r2SCAN gives a neutral Bi-on-Tl antisite (site 1 of 2) in YTl2BiS4 (space group P2/m) (32-atom cell) a mean outward relaxation of the nearest neighbours around the defect of -0.137 Å and a maximum atomic displacement in the host lattice of 0.188 Å.
PBEsol predicts that the V_Au[0] defect (5-fold site) in Ga₄Au₃MgSr₂ (space group P-4m2) (30 atoms per supercell) has a mean outward relaxation of the nearest neighbours around the defect of -0.196 Å and a maximum atomic displacement in the host lattice of 0.298 Å.
PBEsol predicts that the V_As[0] defect (next to 6 In) in AlIn₂As₃ (space group P-3m1) (24 atoms per supercell) has a mean outward relaxation of the nearest neighbours around the defect of 0.081 Å and a maximum atomic displacement in the host lattice of 0.093 Å.
r2SCAN predicts that the V_Cu[0] defect in chalcopyrite GaCuTe₂ (space group I-42d) (32 atoms per supercell) has a mean outward relaxation of the nearest neighbours around the defect of -0.109 Å and a maximum atomic displacement in the host lattice of 0.113 Å.
r2SCAN gives a neutral In-on-Se antisite in In4Sb3Se (space group I-42m) (32-atom cell) a mean outward relaxation of the nearest neighbours around the defect of -0.069 Å and a maximum atomic displacement in the host lattice of 0.221 Å.
r2SCAN predicts that the Ta_Co[0] defect in CuCo₂Ta (space group P4/mmm) (32 atoms per supercell) has a mean outward relaxation of the nearest neighbours around the defect of 0.066 Å and a maximum atomic displacement in the host lattice of 0.114 Å.
r2SCAN gives the Ti_Zr[0] defect in TiZrCSe (space group P6₃mc) (32 atoms per supercell) a mean outward relaxation of the nearest neighbours around the defect of -0.063 Å and a maximum atomic displacement in the host lattice of 0.063 Å.
r2SCAN predicts that a neutral Pb vacancy (site 1 of 3) in Pb5SnSe6 (space group P-3m1) (36-atom cell) has a mean outward relaxation of the nearest neighbours around the defect of 0.122 Å and a maximum atomic displacement in the host lattice of 0.183 Å.
r2SCAN predicts that the Al_Ru[0] defect (site 2 of 2) in Al₆Ni₂CoRu₃ (space group I4/mmm) (24 atoms per supercell) has a mean outward relaxation of the nearest neighbours around the defect of 0.072 Å and a maximum atomic displacement in the host lattice of 0.072 Å.
r2SCAN predicts that a neutral Sn vacancy in CrSnO2 (space group P63/mmc) (32-atom cell) has a mean outward relaxation of the nearest neighbours around the defect of 0.090 Å and a maximum atomic displacement in the host lattice of 0.090 Å.
r2SCAN gives the V_Se[0] defect in ScYSe₂ (space group P-3m1) (36 atoms per supercell) a mean outward relaxation of the nearest neighbours around the defect of -0.043 Å and a maximum atomic displacement in the host lattice of 0.065 Å.
r2SCAN gives a neutral Mg vacancy (next to 1 S and 3 Te) in Mg2Zn5STe6 (space group R3m) (42-atom cell) a mean outward relaxation of the nearest neighbours around the defect of -0.205 Å and a maximum atomic displacement in the host lattice of 0.258 Å.
r2SCAN gives the V_As[0] defect (site 3 of 7) in GaIn₇PAs₇ (space group P1) (32 atoms per supercell) a mean outward relaxation of the nearest neighbours around the defect of -0.210 Å and a maximum atomic displacement in the host lattice of 0.552 Å.
HSE06 predicts that the V_O[0] defect (site 2 of 2) in CdSr₂O₃ (space group Immm) (30 atoms per supercell) has a mean outward relaxation of the nearest neighbours around the defect of 0.031 Å and a maximum atomic displacement in the host lattice of 0.208 Å.
r2SCAN predicts that the Vac_N[0] defect (site 4 of 4) in W₃V₂CN₄ (space group P3m1) (40 atoms per supercell) has a mean outward relaxation of the nearest neighbours around the defect of -0.013 Å and a maximum atomic displacement in the host lattice of 0.063 Å.
r2SCAN gives the V_Sr[0] defect in Ga₃Ag₅Sr₂ (space group P-4m2) (30 atoms per supercell) a mean outward relaxation of the nearest neighbours around the defect of -0.016 Å and a maximum atomic displacement in the host lattice of 0.071 Å.
r2SCAN predicts that the P_Sn[0] defect in SnPd₄BaP₂ (space group P4/mmm) (32 atoms per supercell) has a mean outward relaxation of the nearest neighbours around the defect of -0.232 Å and a maximum atomic displacement in the host lattice of 0.254 Å.
PBEsol predicts that a neutral Si-on-Te antisite in La5Si2Te (space group Fmmm) (32-atom cell) has a mean outward relaxation of the nearest neighbours around the defect of -0.128 Å and a maximum atomic displacement in the host lattice of 0.405 Å.
PBEsol gives the V_Mn[0] defect (3-fold site) in ZnMn₃C₂ (space group P6₃/mmc) (48 atoms per supercell) a mean outward relaxation of the nearest neighbours around the defect of -0.010 Å and a maximum atomic displacement in the host lattice of 0.103 Å.
r2SCAN gives a neutral Ca vacancy in Ca2RhPt3 (space group R-3m) (24-atom cell) a mean outward relaxation of the nearest neighbours around the defect of -0.047 Å and a maximum atomic displacement in the host lattice of 0.325 Å.
HSE06+D3 predicts that the P_Al[0] defect (site 3 of 3) in Al₃B₅N₅P₃ (space group P1) (32 atoms per supercell) has a mean outward relaxation of the nearest neighbours around the defect of 0.182 Å and a maximum atomic displacement in the host lattice of 0.477 Å.
r2SCAN gives a neutral Se vacancy (next to 1 In) in LaInOSe2 (space group Aem2) (30-atom cell) a mean outward relaxation of the nearest neighbours around the defect of -0.585 Å and a maximum atomic displacement in the host lattice of 0.602 Å.
r2SCAN predicts that the V_Li[0] defect in La₂LiSbO₆ (space group P2₁/c) (40 atoms per supercell) has a mean outward relaxation of the nearest neighbours around the defect of 0.073 Å and a maximum atomic displacement in the host lattice of 0.101 Å.
r2SCAN predicts that the V_W[0] defect (site 1 of 3) in Mo₅W₃N₄ (space group Pmm2) (24 atoms per supercell) has a mean outward relaxation of the nearest neighbours around the defect of -0.001 Å and a maximum atomic displacement in the host lattice of 0.122 Å.
r2SCAN gives a neutral Cu-on-As antisite in RbNaCuAs (space group P21/m) (32-atom cell) a mean outward relaxation of the nearest neighbours around the defect of -0.065 Å and a maximum atomic displacement in the host lattice of 0.402 Å.
r2SCAN predicts that the V_Y[0] defect in Zn₄RuY (space group F-43m) (24 atoms per supercell) has a mean outward relaxation of the nearest neighbours around the defect of -0.032 Å and a maximum atomic displacement in the host lattice of 0.121 Å.
r2SCAN predicts that the V_In[0] defect in BiIn₂Ag₉ (space group P4/mmm) (24 atoms per supercell) has a mean outward relaxation of the nearest neighbours around the defect of -0.044 Å and a maximum atomic displacement in the host lattice of 0.078 Å.
r2SCAN gives the V_B[0] defect (3-fold site) in Nb₂HfB₄ (space group Immm) (35 atoms per supercell) a mean outward relaxation of the nearest neighbours around the defect of 0.100 Å and a maximum atomic displacement in the host lattice of 0.103 Å.
r2SCAN predicts that the V_N[0] defect (next to 3 Al and 1 In) in AlInN₂ (space group P3m1) (36 atoms per supercell) has a mean outward relaxation of the nearest neighbours around the defect of 0.095 Å and a maximum atomic displacement in the host lattice of 0.337 Å.
r2SCAN gives a neutral Si vacancy (site 1 of 4) in SnSi7Ge8 (space group P-42m) (32-atom cell) a mean outward relaxation of the nearest neighbours around the defect of -0.178 Å and a maximum atomic displacement in the host lattice of 0.331 Å.
r2SCAN predicts that a neutral Cu vacancy in Sr2NiCuAs2 (space group P-6m2) (24-atom cell) has a mean outward relaxation of the nearest neighbours around the defect of 0.018 Å and a maximum atomic displacement in the host lattice of 0.065 Å.
PBEsol predicts that the V_Se[0] defect (site 3 of 3) in Sn₂GeSe₃ (space group P3m1) (24 atoms per supercell) has a mean outward relaxation of the nearest neighbours around the defect of -0.143 Å and a maximum atomic displacement in the host lattice of 0.295 Å.